With optB88-vdW//r2SCAN+rVV10, we obtain for the reaction Mo(NMe2)4 → Mo(NMe2)3* + NMe2* (Mo(NMe2)4 = tetrakis(dimethylamido)molybdenum) at a full inhibitor layer of butanethiol (bound by BuSH → C4H9S* + ½ H2; 6.1 per nm²) on clean W(110) (in-plane cell area 1.48 nm²) (remark: not checked against measurements; a surface atom is drawn up, over an unknown barrier; from a constrained structure, not a true saddle) an energy of the transition state with respect to the separated reactants of 8.28 eV, an activation energy from the adsorbed state of 8.90 eV and a transition-state destabilization by the inhibitor (positive if raised), inhibited minus uninhibited surface at their respective best sites of 12.45 eV.
Calculations on the reaction [C6H5S]* + Ru(tmm)(CO)3 → [C6H5S]Ru(tmm)(CO)2* + CO (Ru(tmm)(CO)3 = tricarbonyl(trimethylenemethane)ruthenium) at a full inhibitor layer of benzenethiol (bound by PhSH → C6H5S* + ½ H2; 1.9 per nm²) on bare Ru(0001) (1.57 nm² cell) with optB88-vdW//r2SCAN+rVV10 (remark: not checked against measurements; from a constrained structure, not a true saddle) yield an energy of the transition state with respect to the separated reactants of 0.47 eV and an activation energy from the adsorbed state of 1.16 eV.
Calculations on the reaction [C6H6N]* + RuCpEt(CO)2 → Et* + [C6H6N]Ru(C5H5)(CO)2 (RuCpEt(CO)2 = dicarbonyl(cyclopentadienyl)(ethyl)ruthenium) at a full inhibitor layer of aniline (bound by aniline → C6H6N* + ½ H2; 5.4 per nm²) on clean Cu(111) (in-plane cell area 1.48 nm²) with r2SCAN+rVV10 (remark: not checked against measurements; a surface atom is drawn up, over an unknown barrier; an inhibitor lifts off the surface, over an unknown barrier; from a constrained structure, not a true saddle) yield an energy of the transition state with respect to the separated reactants of 3.28 eV and an activation energy from the adsorbed state of 3.76 eV.
With optB88-vdW//r2SCAN+rVV10, we obtain for the reaction O-H* + Y(MeCp)3 → O-Y(MeCp)2* + MeCpH (Y(MeCp)3 = tris(methylcyclopentadienyl)yttrium) at a full inhibitor layer of butanethiol (bound by BuSH + OH* → C4H9S* + H2O; 3.3 per nm²) on OH-terminated amorphous HfO2 (6.7 OH nm⁻²) (in-plane cell area 1.19 nm²) (remark: not checked against measurements; a spectator ligand has slipped on or left its metal; a surface atom is drawn up, over an unknown barrier; an unconfirmed saddle; one patch of a glass that a learned potential made) an energy of the transition state with respect to the separated reactants of 0.79 eV and a transition-state destabilization by the inhibitor (positive if raised), inhibited minus uninhibited surface at their respective best sites of 1.93 eV.
Calculations on the reaction [CH3O3S]* + Mo(CO)6 → [CH3O3S]Mo(CO)5* + CO at a full inhibitor layer of methanesulfonic acid (bound by MeSO3H → CH3SO3* + ½ H2; 5.6 per nm²) on clean (100)-oriented TiN surface (in-plane cell area 1.78 nm²) with r2SCAN+rVV10 (remark: not checked against measurements) yield an energy of the transition state with respect to the separated reactants of 1.12 eV, an activation energy from the adsorbed state of 1.49 eV, a ΔE, separated reactants → adsorbed products of 0.75 eV and an E(separated products) − E(separated reactants) of 0.77 eV.
Calculations on the reaction O-H* + Ru(tmm)(CO)3 → O-Ru(CO)3(tmm·H)* (Ru(tmm)(CO)3 = tricarbonyl(trimethylenemethane)ruthenium) at a full inhibitor layer of (dimethylamino)dimethyl(3,3,3-trifluoropropyl)silane (bound by SiMe2(C2H4CF3)(NMe2) + H* → SiC5H10F3* + C2H7N; 2.1 per nm²), less one molecule per cell, on OH-terminated amorphous SiO2 (4.1 OH nm⁻²) (in-plane cell area 1.45 nm²) with rev-vdW-DF2//r2SCAN+rVV10 (remark: not checked against measurements; one patch of a glass that a learned potential made; the slab has a lower form) yield an energy of the transition state with respect to the separated reactants of 0.74 eV, an activation energy from the adsorbed state of 1.34 eV, a transition-state destabilization by the inhibitor (positive if raised), inhibited minus uninhibited surface at their respective best sites of 0.50 eV and a ΔE, separated reactants → adsorbed products of -0.44 eV.
Calculations on the reaction C6H11O* + H2O → C6H12O + OH* at a full inhibitor layer of 3-hexyne (bound by hexyne + H* → C6H11*; 2.7 per nm²) on a-MoO3 surface (4.1 OH nm⁻²) representing the native oxide of molybdenum (in-plane cell area 1.46 nm²) with optB88-vdW//r2SCAN+rVV10 (remark: r2SCAN+rVV10 missed its lab check on layers' densities and losses; a higher saddle may lie on the way; one patch of a glass that a learned potential made; the reference surface relaxed to a lower form) yield an energy of the transition state with respect to the separated reactants of 0.84 eV.
With ωB97M-V//r2SCAN+rVV10, we obtain for the reaction C10H23Si* + H2 → C10H24Si + H* at a full inhibitor layer of (dimethylamino)dimethyl(octyl)silane (bound by SiMe2(nOct)(NMe2) + H* → SiC10H23* + C2H7N; 2.7 per nm²) on OH-terminated amorphous Al2O3 (7.2 OH nm⁻²) (in-plane cell area 1.11 nm²) (remark: r2SCAN+rVV10 missed its lab check on layers' densities and losses; a lower path may exist; crowded by its periodic images; one patch of a glass that a learned potential made; the slab has a lower form) an energy of the transition state with respect to the separated reactants of 2.36 eV.